Computed values

Calculations on the Se_S defect (site 2 of 3) in Rb2Ag4S3 (#12) (substituted fraction x = 1/12) with r2SCAN yield a substitution energy of -0.01 eV.

With r2SCAN+rVV10, we obtain for the Lu_Zr defect in MgZrNb2O8 (#3) (substituted fraction x = 1/4) (remark: doubtful: it includes the strain energy of another functional's geometry) a substitution energy of 2.48 eV.

Calculations on Te substituting for Br (6-fold site) in RbLiBr2 (P4/nmm) (1 in 16) with r2SCAN+D3(BJ) (remark: doubtful: it includes the strain energy of another functional's geometry) yield a substitution energy of 3.49 eV.

Calculations on Fe substituting for Cu (site 3 of 3) in TiCu3Zn4 (P4/mmm) (1 in 12) with PBEsol yield a substitution energy of 0.95 eV.

With r2SCAN+SOC, we obtain for the Ti_As defect in trisilver arsenate (Ag3AsO4) (#218) (substituted fraction x = 1/4) a substitution energy of -3.95 eV.

Calculations on the I_Se defect (next to 3 Sb) in Ge2Sb4Se3Te5 (#8) (substituted fraction x = 1/9) with LDA (remark: doubtful: it includes the strain energy of another functional's geometry) yield a substitution energy of 0.01 eV.

Calculations on the W_V defect in pseudolyonsite (copper(II) orthovanadate) (substituted fraction x = 1/4) with r2SCAN+rVV10 (remark: not the ground state; doubtful: it includes the strain energy of another functional's geometry) yield a substitution energy of 0.90 eV.

With PBEsol, we obtain for the Hf_V defect in V2PtSi2 (#127) (substituted fraction x = 1/12) a substitution energy of -0.76 eV.

With MACE-MPA-0 (machine-learned potential), we obtain for Ge substituting for Ga in Y2Cu4GaAl3 (P-4m2) (1 in 4) a substitution energy of -0.02 eV.

With r2SCAN, we obtain for the In_Y defect in YZrN2 (#123) (substituted fraction x = 1/8) a substitution energy of 4.59 eV.

Calculations on the La_Ba defect (site 2 of 2) in nine-layer rhombohedral barium ruthenium trioxide (substituted fraction x = 1/6) with AM05 (remark: doubtful: it includes the strain energy of another functional's geometry) yield a substitution energy of -0.78 eV.

With SCAN, we obtain for the As_O defect in cubic antiperovskite Ca3GeO (#221) (substituted fraction x = 1/7) (remark: doubtful: it includes the strain energy of another functional's geometry) a substitution energy of 7.23 eV.

With r2SCAN+rVV10, we obtain for Pb substituting for In in Nb4InGaB2 (P-6m2) (1 in 4) a substitution energy of 0.31 eV.

Calculations on S substituting for O in Cs2OsO2F4 (I4/mmm) (1 in 8) with MS1 (remark: doubtful: it includes the strain energy of another functional's geometry) yield a substitution energy of 2.47 eV.

With r2SCAN-L, we obtain for V substituting for Ti in B11 TiAg (P4/nmm) (1 in 16) (remark: doubtful: it includes the strain energy of another functional's geometry) a substitution energy of 0.71 eV.

With SG4, we obtain for Sb substituting for Si (next to 6 Si) in GeSi7 (R-3m) (1 in 28) a substitution energy of 0.36 eV.

With r2SCAN+D3(BJ), we obtain for the La_Y defect in 3R delafossite YCuO2 (substituted fraction x = 1/7) a substitution energy of 0.64 eV.

With LDA, we obtain for the Pb_Hf defect in HfNi2Si2 (#139) (substituted fraction x = 1/5) (remark: doubtful: it includes the strain energy of another functional's geometry) a substitution energy of 4.42 eV.

With PET-OMAD-S (machine-learned potential), we obtain for the Al_Hg defect (site 2 of 2) in MgHg2Zn3Te6 (#156) (substituted fraction x = 1/8) a substitution energy of -0.55 eV.

With PET-OMat-S (machine-learned potential), we obtain for the Ti_Cr defect (8-fold site) in Cr4VTe8 (#164) (substituted fraction x = 1/8) a substitution energy of -1.39 eV.

With LDA, we obtain for Cu substituting for Fe in L12 Fe3Pt (Pm-3m) (1 in 24) (remark: doubtful: it includes the strain energy of another functional's geometry) a substitution energy of -0.08 eV.

Calculations on Te substituting for P (4-fold site) in MgP2 (Cmce) (1 in 24) with LDA (remark: doubtful: it includes the strain energy of another functional's geometry) yield a substitution energy of 1.36 eV.

Calculations on the Te_P defect in a sheet of elemental phosphorus (P) (substituted fraction x = 1/48) with r2SCAN+D4 yield a substitution energy of 1.50 eV.

With optB88-vdW, we obtain for the Ga_Cd defect in CsMg2Cd2As3 (#47) (substituted fraction x = 1/8) (remark: doubtful: it includes the strain energy of another functional's geometry) a substitution energy of 0.34 eV.